crystal	symmetry	system	method	result
Ag₂RhCl₆	#148	neutral missing Rh atom (v_Rh), 36-atom simulation cell	DFT (LDA)	density of states within about 0.4 eV of the Fermi energy 0.729 states/eV per atom
Ti₄Co₃	#148	substitutional Hf impurity at the Ti site (Hf_Ti) (next to 7 Co and 7 Ti), site fraction 1/16	DFT-r2SCAN	density of states within about 0.4 eV of the Fermi energy 0.778 states/eV per atom; spin polarization P close to the Fermi level 37.44 %; total spin moment per cell 15 Bohr magnetons; largest single-site spin moment (m_max) 1.346 Bohr magnetons
Sc₃AsS₂	#164	substitutional Si impurity at the As site (Si_As), site fraction 1/4	DFT-HSE06	density of states within about 0.4 eV of the Fermi energy 0.331 states/eV per atom
1T-TaS₂	#164	substitutional Pt impurity at the Ta site (Pt_Ta), site fraction 1/9	DFT-HSE06	density of states within about 0.4 eV of the Fermi energy 0.336 states/eV per atom